First-principles data

AsCaMg2Sb (P3m1) was studied in r2SCAN+SOC (remark: The undoped crystal's own electrons and holes change the coefficient by 10 μV/K or more up to 10¹⁸ per cm³ at 900 K, and the second set's often at heavier doping and lower temperature too. Those values hang on the gap, and on giving electrons and holes the same relaxation time. r2SCAN usually makes a gap too narrow. HSE06 gives these bands a gap of 1.36 eV), where its Seebeck tensor component Saa at 600 K without doping equals -342 μV/K, its Seebeck tensor component Saa at 900 K without doping equals -292 μV/K, its intrinsic Seebeck coefficient along the c axis at 600 K equals 484 μV/K and its intrinsic Seebeck coefficient along the c axis at 900 K equals 280 μV/K.

Within r2SCAN+SOC, GeI2La2 (R-3m) (remark: The undoped crystal's own electrons and holes change the coefficient by 10 μV/K or more up to 10¹⁹ per cm³ at 600 K and up to 10²⁰ at 900 K, and the second set's often at heavier doping and lower temperature too. Those values, of which some even have their sign reversed, hang on the gap, and on giving electrons and holes the same relaxation time. r2SCAN usually makes a gap too narrow. HSE06 gives these bands a gap of 0.60 eV) is found to have a Seebeck tensor component Saa at 300 K without doping of -489 μV/K, a Seebeck tensor component Saa at 600 K without doping of -276 μV/K, a Seebeck tensor component Saa at 900 K without doping of -213 μV/K, an intrinsic Seebeck coefficient along the c axis at 300 K of 714 μV/K, an intrinsic Seebeck coefficient along the c axis at 600 K of 371 μV/K and an intrinsic Seebeck coefficient along the c axis at 900 K of 232 μV/K.

AuBaSe2TeY (Cmcm) was studied in r2SCAN+SOC (remark: The undoped crystal's own electrons and holes change the coefficient by 10 μV/K or more up to 10¹⁸ per cm³ at 900 K, and the second set's often at heavier doping and lower temperature too. Those values hang on the gap, and on giving electrons and holes the same relaxation time. r2SCAN usually makes a gap too narrow. HSE06 gives these bands a gap of 1.43 eV), where its thermoelectric power of the undoped crystal at 600 K equals 172 μV/K and its thermoelectric power of the undoped crystal at 900 K equals 78 μV/K.

monoclinic silver(I,III) oxide was studied in HSE06+SOC, where its thermoelectric power of the undoped crystal at 600 K equals -298 μV/K and its thermoelectric power of the undoped crystal at 900 K equals -200 μV/K.